Simulation summary

The reaction Si-CH3 + HBr → Si-Br + CH4 of one molecule with one Si-CH3 bond in carbon-doped oxide (SiCOH) with one CH3 per Si (amorphous Si₂₂C₂₂O₃₃H₆₆ model) (at one 1.85 Å Si–C linkage selected for a low-energy final state, target Si bonded to 2 O and 2 C, leaving C to 3 H and 1 Si, with Si–C–X angles of 111°, 111° and 112°) was studied in r²SCAN on r²SCAN+rVV10 geometries (remark: not checked against measurements; the glass is a bond-switching model), where its ΔE(free molecule + empty glass → pre-reaction complex) equals -0.04 eV.
Within r2SCAN meta-GGA, C replacing O adjacent to Ti replacing Hf (C_O–Ti_Hf) in monoclinic HfO₂ (+2 charge state, on the oxygen site with 3 hafnium neighbors between 2.04 and 2.14 Å) (remark: such values missed their lab check, which had only other elements) is found to have a ΔE_B(Hf 4f) w.r.t. perfect bulk (initial-state approx., 1 atom, 2.8 Å from defect center) of 0.57 eV, a ΔE_B(Hf 4f) w.r.t. perfect bulk (initial-state approx., 1 atom, 2.9 Å from defect center) of 0.28 eV, a ΔE_B(Hf 4f) w.r.t. perfect bulk (initial-state approx., 1 atom, 3.2 Å from defect center) of 0.71 eV, a ΔE_B(Hf 4f) w.r.t. perfect bulk (initial-state approx., 1 atom, 3.4 Å from defect center) of 0.64 eV and a ΔE_B(Hf 4f) w.r.t. perfect bulk (initial-state approx., 1 atom, 4.1 Å from defect center) of 0.73 eV.
An O atom (bonded to H and C, and to 2 Mo of the surface) of intact adsorbed tBuOH on adsorbate-free Mo (110) facet (θ = 0.89 nm⁻²) was studied in PBEsol ΔSCF on r²SCAN+rVV10 geometries (remark: its lab check passed, but had no case like this), where its O 1s binding energy (referenced to the Fermi level, calibrated to one measured line) equals 533.44 eV.
A surface O atom (bonded to Cu, and to C and Al of the adsorbate; 1.2 Å above the adsorbate-free surface's top heavy atom) beside reacted AlEt3 (split into C4H10Al (on Cu and O) and C2H5O (with O from the slab, with no bond to the surface)) on bare Cu₂O (111) substrate (θ = 0.81 nm⁻²) was studied in r²SCAN+rVV10 (remark: another termination may be more stable; the surface is metastable, as it has a lower form; other products may be lower), where its bonded O–Cu distance equals 1.89 Å, its distance from surface O to the bonded C atom of the adsorbate equals 1.44 Å and its distance from surface O to the bonded Al atom of the adsorbate equals 1.83 Å.
An O atom (bonded to 4 In; to 3 In without the defect; 2.63 Å from the defect) at an O vacancy holding two H (charge 0; as two H on metals; the missing O was bonded to 3 In; nearest metals In at 2.0 Å, In at 2.1 Å, In at 2.2 Å, In at 3.3 Å and Zn at 3.3 Å) in amorphous In-Zn-O with In:Zn = 5:1 was studied in r2SCAN meta-GGA (remark: such values missed their lab check; a learned potential made the glass), where its ¹⁷O quadrupolar coupling constant C_Q equals 2.38 MHz and its EFG asymmetry parameter η equals 0.16.
An O atom (bonded to 3 Ga at 1.86 to 1.95 Å; 2.5 Å from the defect's centre; 6.0 Å into the β-Ga2O3 from the other interface) at an O vacancy (charge 0; 6.0 Å into the β-Ga2O3 from the interface) in a stack of β-Ga₂O₃(2̄01) capped with amorphous Al₂O₃ was studied in HSE06 ΔSCF (remark: atoms' shifts narrowly missed their lab check; one small model of the interface; the glass has partly ordered), where its O 1s binding energy shift with respect to the same atom without the defect equals 0.20 eV.
Within PBE0-D3(BJ)/SMD//B3LYP-D4, the Si-O bond-breaking step in wet etching of Zr silicate by aqueous HF plus H₃O⁺ (cluster model SiF₃-OZr(OH)₃) (microsolvated by 3 additional H2O, c(preassociated etchant) = 1 mol/L, associative path) (remark: this method missed its lab check; the change with temperature is unreliable; the metal has fewer neighbors than in many solids, so may react far more easily than its film; the metal may hold too few waters; forms with a further bridge, which can be much lower, were left out) is found to have a per-bond log10 TST rate (rate in s⁻¹) for 1 M preassociated etchant at T = 80 °C of 6.5.
An O atom (bonded to 3 In and 1 Ga; 3.38 Å from the defect) at interstitial H (charge -1; as H on metal; nearest metals Ga at 1.6 Å, Ga at 2.9 Å, In at 3.0 Å, Zn at 3.5 Å and Ga at 3.5 Å) in amorphous multicomponent oxide with In, Ga and Zn cations in a mole ratio of 3:2:1 was studied in LAK on r²SCAN geometries (remark: such values missed their lab check; a learned potential made the glass; usually not the lowest form at this charge), where its ¹⁷O quadrupolar coupling constant C_Q equals 3.52 MHz.
Within G0W0@ωB97X-D3(BJ)//ωB97X-D3(BJ), gaseous SbH2Et (name: ethyldihydridoantimony) (remark: not checked against measurements) is found to have an IE of occupied level 2, numbered from the top with degenerate levels merged of 10.9 eV, an IE of occupied level 3, numbered from the top with degenerate levels merged of 11.8 eV, an IE of occupied level 4, numbered from the top with degenerate levels merged of 12.9 eV, an IE of occupied level 5, numbered from the top with degenerate levels merged of 13.3 eV, an IE of occupied level 6, numbered from the top with degenerate levels merged of 14.6 eV and an IE of occupied level 7, numbered from the top with degenerate levels merged of 15.6 eV.
Co(acac)2(ads) + O(ads) → Co(acac)(ads) + CH₃C(O)₂CHC(CH₃)O(ads) on Co(0001) (acac: acetylacetonate) was studied in RPBE//rev-vdW-DF2 (remark: this method puts whole depositions too far uphill), where its ΔE of reaction with adsorbates at infinite separation equals 0.76 eV.
A C atom (bonded to O and Cr; one of 3 alike) of intact adsorbed Cr(CO)6 on bare Ru(0001) (coverage 0.99 per nm²) was studied in r²SCAN+rVV10 (remark: at best metastable, as a reacted form is lower), where its bonded C–O distance equals 1.14 Å, its bonded C–Cr distance equals 1.89 Å and its height above the topmost non-hydrogen atom of the adsorbate-free surface equals 3.6 Å.
Within PBEsol ΔSCF on r²SCAN+rVV10 geometries, an F atom (in C5HF6O2, which has no bond to the surface; bonded to C; one of 6 alike) of reacted hexafluoroacetylacetone (enol) (split into C5HF6O2 (with no bond to the surface) and H (on O)) on GaN(0001) with three OH and one H₂O per four outermost Ga atoms, one on each (θ = 0.95 nm⁻²) (remark: its lab check passed, but had no case like this; the slab has an unscreened polarization field; the surface is metastable, as it has a lower form; the slab's own field lowers the top's lines by roughly 0.2 eV against the substrate's; other products may be lower) is found to have an E_B(F 1s) (adsorbate-free surface E_vac = 0, calibrated to one experimental line) of 692.84 eV.
Within r2SCAN meta-GGA, an O atom (bonded to 3 In; 2.71 Å from the defect) at an O vacancy holding one H (charge -1; as H on metal; the missing O was bonded to 3 In; nearest metals In at 1.8 Å, In at 2.2 Å, In at 2.2 Å, In at 2.9 Å and In at 3.6 Å) in amorphous multicomponent oxide with In, Ga and Zn cations in a mole ratio of 10:1:1 (remark: such values missed their lab check; a learned potential made the glass; it may ionize in a larger cell; metals trap two of the electrons, and in HSE06 such forms are almost never as stable as charge +1) is found to have a ¹⁷O quadrupolar coupling constant C_Q of 5.41 MHz and an EFG asymmetry parameter η of 0.70.
Within PBEsol + harmonic transition-state theory on rescaled r²SCAN geometries and vibrations, B migration by the interstitial mechanism in NbSi2 (P6222) (in the slowest direction, along [001]) (remark: not checked against measurements) is found to have a base-10 logarithm of the diffusivity D (m²/s) at 100 °C of -38.5, a base-10 logarithm of the diffusivity D (m²/s) at 400 °C of -23.9, a base-10 logarithm of the diffusivity D (m²/s) at 800 °C of -17.2, an activation energy for diffusion from the Arrhenius slope at 400 °C of 2.42 eV and a log10 D_0 (D_0 in m²/s, T = 400 °C) of -5.8.
Within r2SCAN meta-GGA, substitutional Ga on the Si site at a perfect screw dislocation in SiC (F4̄3m, No. 216) (Burgers vector 1/2⟨110⟩, line along ⟨110⟩, core structure: glide set, reconstructed with a double period, one defect per 12.3 Å of line) is found to have a nearest-neighbor distance of Ga in bulk, q = -1 of 2.00 Å and a Löwdin charge of Ga in the bulk, charge state -1 of 0.53 e.
Within HSE06 hybrid DFT, La replacing Zr adjacent to an O-site vacancy (La_Zr–V_O) in m-ZrO₂ (charge +2, spin 1/2, on the O site with 3 Zr at a mean 2.09 Å, about C1 symmetry, nucleus: Zr with 7 O at 2.04 to 2.62 Å, 2.62 Å from the atom with the most spin) (remark: the isotropic part lacks core polarization) is found to have a b(⁹¹Zr) (axial hf coupling, A∥ = a + 2b) of -0.30 MHz.
the aqueous oxidation of the Si-As bond of SiH2(OH)-AsH2 (a cluster model of arsenic-doped silicon) by H2O2 with HF (1 mol dm⁻³ preassociated etchant, 3 further water molecules treated explicitly, oxidation in more than one elementary step) was studied in PBE0-D3(BJ)/SMD//B3LYP-D4 (remark: this method missed its lab check; the change with temperature is unreliable), where its per-bond log10 TST rate (rate in s⁻¹) for 1 M preassociated etchant at T = 80 °C equals 1.1.
The band of the Si-N stretch of NH2 bonded to Hf and Si (one mode per cell) at the reacting site after the step N-H* + HfCl4 → N-HfCl3* + HCl on fully passivated Si(100)-2×1 with one NH₂ on each dimer atom along one side of the row and one H on each along the other (A_cell = 1.2 nm²) was studied in r²SCAN+rVV10 (remark: not checked against measurements; the product may have lower forms), where its IR intensity per cell with the field normal to the surface equals 11 km/mol.
the reaction Zr(MeCp)2(CH3)* → Zr(MeCp)2* + CH3* on Al-terminated D023-ZrAl3(110) was studied in harmonic transition-state theory on optB88-vdW//rev-vdW-DF2 (remark: the same calculation in rev-vdW-DF2 missed its lab check on barriers), where its log₁₀ of the forward rate constant k_f (s⁻¹) at 200 °C equals 6.3, its log₁₀ of the forward rate constant k_f (s⁻¹) at 300 °C equals 7.5, its log₁₀ of the forward rate constant k_f (s⁻¹) at 400 °C equals 8.3 and its 300 °C reverse rate constant per site at unit coverages, log10(k/s⁻¹) equals 5.5.
Within HSE06 on r²SCAN geometries, an In atom (bonded to 5 O; to 6 O without the defect; 2.36 Å from the defect) at an O vacancy holding one H (charge +1; as H on metal; the missing O was bonded to 2 In and 2 Zn; nearest metals Zn at 1.9 Å, Zn at 2.0 Å, In at 2.2 Å, In at 2.4 Å and Ga at 3.3 Å) in amorphous multicomponent oxide with In, Ga and Zn cations in a mole ratio of 5:1:3 (remark: such values missed their lab check, which had only other elements; a learned potential made the glass; the sign means little, as η is near 1) is found to have a ¹¹⁵In quadrupolar coupling constant C_Q of 201 MHz.
Within HISS, a Ga vacancy near the interface of a HfO₂ layer on a GaAs(110) substrate (depth 7.1 Å in GaAs from interface 2, the lower (110) GaAs face in contact with HfO₂, bonded to 4 As) (remark: one site in one model; a metastable level in HSE06; the same calculation in HSE06 missed its lab check) is found to have a -1/-2 CTL relative to the GaAs VBM of 0.58 eV.
Within r²SCAN+rVV10, the band of the O-H stretch of hydrogen-bonded OH bonded to three La (one mode per cell) at the reacting site after the step O-H* + O-HfCl3* → (O)2HfCl2* + HCl (earlier: HfCl4 binds at O-H and loses Cl as HCl) on hydroxylated hexagonal La2O3(0001), with 10.0 OH per nm² (1.2 nm² cell) (remark: one of several forms of this termination; the product may have lower forms) is found to have an average length of the stretching bonds of 0.976 Å, a Cartesian IFC between the bonded atoms in the bond direction of 43.2 eV/Å² and a hydrogen-to-oxygen distance in the hydrogen bond of 1.95 Å.
adsorbed CF₂ on rutile GeO₂(110) after fluorination to 5.6 terminal plus 5.6 bridging F per nm² (coverage 0.93 per nm², reacted: CF3 (with F from the surface, on Ge)) was studied in rev-vdW-DF2//r²SCAN+rVV10 (remark: not checked against measurements; depends on the slab's thickness; other products may be lower), where its reaction energy for chemisorption from the gas, with reaction at the surface (negative = exothermic) equals -1.29 eV.
Within PBE0-D3(BJ)//ωB97X-D3(BJ), the vapor-phase conversion of MoOCl₄ and Ga(CH₃)₃ into MoO(CH₃)Cl₃ and Ga(CH₃)₂Cl by exchange of ligands (remark: not checked against measurements) is found to have a ΔH_r(T = 298 K) of -61.6 kJ mol⁻¹.
gaseous Ti(CH3CH(CH3)O)3Cl was studied in ωB97X-D3(BJ), where its dipole moment μ equals 4.19 D.
Within ωB97X-D3(BJ), the reactant complex of the gas-phase ligand exchange MoCl5 + Al(C2H5)3 → Mo(C2H5)Cl4 + Al(C2H5)2Cl (doublet) is found to have an entropy relative to the separated reactants at 298 K and 1 bar of -180.9 J/(mol K), a sum of Hirshfeld charges on the atoms of the first reactant of 0.29 e and a N_α − N_β on the first reactant fragment of 0.99.
polar orthorhombic (Pca21) HfO2 with Ba on 6.25% of the cation sites and compensating vacancies on 3.12% of the O sites ((111) film at -2% biaxial strain, one quasi-random Hf30Ba2O62 cell) was studied in r2SCAN meta-GGA (remark: not checked against measurements), where its orientationally averaged static dielectric constant, clamped cell equals 21.9, its static dielectric constant normal to the film at fixed strain equals 25.2, its average ion-clamped dielectric constant ε_∞ equals 4.66, its static relative permittivity ε_r along the long axis a at constant strain equals 19.8, its static relative permittivity ε_r along the b axis at constant strain equals 21.2 and its low-frequency dielectric constant along [001], the polar axis, at constant strain equals 24.8.
GaMe3 adsorbed on hydroxylated tetragonal SrTiO3(001), SrO-ended, with 3.3 OH that bridge two Sr and 3.3 lattice OH per nm² (molecular adsorption, coverage 0.83 nm⁻²) was studied in r²SCAN+rVV10 (remark: the real surface's reconstruction is left out; the surface is metastable, as it has a lower form; a bond of the surface opens), where its shortest bond from adsorbate C to surface Sr equals 2.90 Å, its shortest bond from adsorbate Ga to surface O equals 1.95 Å and its maximum adsorption-induced Ga–C bond length change equals 0.055 Å.
Within rev-vdW-DF2, the O adatom on CO-precovered, Si-terminated NiSi₂(111) (7.8 CO per nm²) (lateral cell area: 1.15 nm²) (remark: the surface itself rearranges; an adsorbed state may be short-lived; the layer has a lower arrangement that the search missed; the layer is metastable) is found to have a Bader net charge Q_ads of -1.60 e, a work function shift upon adsorption of -0.08 eV and a largest harmonic frequency of the adsorbed species of 579 cm⁻¹.
Within r2SCAN meta-GGA, O_i defect in amorphous In-Ga oxide, cation ratio In:Ga = 3:1 (at a site where it rests at charge 0 as a peroxide ion, with O bonded to In at 2.16 Å, In at 2.25 Å, In at 2.45 Å, and O bonded to Ga at 2.01 Å, In at 2.10 Å) (remark: a learned potential made the glass; not checked against measurements, and a related check on crystals missed; the RPA puts such levels lower in energy; one site in one model) is found to have a trap depth E_c − E_t (0/2-) of 0.53 eV.
Within r2SCAN meta-GGA, a Ga atom (bonded to 4 O; 3.39 Å from the defect) at interstitial H (charge -1; as a hydroxyl; nearest metals Zn at 2.4 Å, In at 2.7 Å, In at 2.8 Å, In at 2.8 Å and Ga at 3.4 Å) in amorphous multicomponent oxide with In, Ga and Zn cations in a mole ratio of 4:2:3 (remark: such values missed their lab check; a learned potential made the glass; it may ionize in a larger cell; metals trap two of the electrons, and in HSE06 such forms are almost never as stable as charge +1; includes a lasting rearrangement of the glass) is found to have a ⁷¹Ga NMR quadrupolar coupling parameter C_Q of -13.9 MHz and an EFG asymmetry parameter η of 0.47.
Within r²SCAN+rVV10 on r²SCAN geometries, an added Mo atom in a-TiSi₂O₆ (E_F = (E_VBM + E_CBM)/2) (remark: not checked against measurements; a learned potential made the glass; a higher charge may be more stable) is found to have an energetically favoured charge state of 2 e.